Simulation summary

* Pd$_5$AuBi$_4$ intermetallic (Immm, orthorhombic), +1.5% [010]/[001] shear strain: AM05 computed VBM–CBM gap 0.00 eV
* PbGe$_3$SSe$_3$ (Cm, monoclinic): DFT-HSE06 computed VBM–CBM gap 0.48 eV
* FeNb$_2$Se$_6$ (iron niobium selenide) (C2/m, monoclinic): PBEsol+DMFT computed VBM–CBM gap 0.00 eV
* AlCsAsH (P3m1, trigonal), +1.6% isotropic strain within the (0001) plane: evGW@r²SCAN computed VBM–CBM gap 3.36 eV
* Cd2Hg3S3Se2 (R-3m), on the lattice of Cd2Pb3S3Se2: DFT-HSE06 computed VBM–CBM gap 0.00 eV
* BeZnSnGeP4 (C2): DFT-r2SCAN computed VBM–CBM gap 1.24 eV
* Sc8Pt4Cu2ZnCd (P2/m), -2.4% biaxial strain in the (001) plane: DFT-PBEsol computed VBM–CBM gap 0.00 eV
* RuTi$_6$TeSe (P$\bar{6}$, hexagonal), fixed Zr$_6$RuTeSe cell: r²SCAN-L computed VBM–CBM gap 0.00 eV
* MoW2C (Cmcm): DFT-PBEsol computed VBM–CBM gap 0.00 eV
* YGa$_3$ intermetallic (Pm$\bar{3}$m, cubic), fixed YPt$_3$ cell: DFT-PBEsol computed VBM–CBM gap 0.00 eV
* Ru2NiGa2 (I4mm), on the lattice of Ru2NiAl2: v2-sregTM computed VBM–CBM gap 0.00 eV
* GeTeF6 (R-3), at 5 GPa: mTASK computed VBM–CBM gap 3.16 eV
* Cs2Pb2AsP (R3m): evGW0@r²SCAN computed VBM–CBM gap 0.64 eV
* Zn$_2$Pb$_4$Se$_3$Te$_3$ (C2/m, monoclinic), pressurized to 1.5 GPa: DFT-r2SCAN computed VBM–CBM gap 0.37 eV
* Zr$_4$Ir$_7$Ge$_6$ (zirconium iridium germanide) (Im$\bar{3}$m, cubic), fixed Zr$_4$Co$_7$Ge$_6$ cell: WC computed VBM–CBM gap 0.00 eV
* C$_3$HClTe$_3$ (P2$_1$/c, monoclinic), pressurized to 4 GPa: HSE06+D3(BJ) computed VBM–CBM gap 1.01 eV
* C$_{13}$H$_{17}$Br$_2$N$_5$O$_2$Pt (P$\bar{1}$, triclinic), fixed C$_{13}$H$_{17}$Cl$_2$N$_5$O$_2$Pt cell: DFT (LDA) computed VBM–CBM gap 1.39 eV
* SrPbBi$_4$O$_8$ (strontium lead bismuth oxide) (Cm, monoclinic), fixed BaSrBi$_4$O$_8$ cell: r²SCAN+D3(BJ) computed VBM–CBM gap 2.46 eV
* Cd$_6$SSe$_2$Te$_3$ (C2/m, monoclinic): DFT-r2SCAN computed VBM–CBM gap 0.00 eV
* Zr2InN (P63/mmc), -0.8% biaxial strain in the (0001) plane: DFT-HSE06 computed VBM–CBM gap 0.00 eV
* MnPt2Al (Cmmm), +1% biaxial strain in the (010) plane: DFT-HSE06 (remark: not the ground state) computed VBM–CBM gap 0.00 eV
* TiFeCoGe (titanium iron cobalt germanide) (F$\bar{4}$3m, cubic), fixed CrFeCoGe cell: DFT-r2SCAN computed VBM–CBM gap 0.00 eV
* ZnMgSiO$_4$ (Cm, monoclinic): WC computed VBM–CBM gap 2.66 eV
* AgZn$_2$GaO$_4$ (silver zinc gallium oxide) (Aem2, orthorhombic): DFT-HSE06 computed VBM–CBM gap 1.55 eV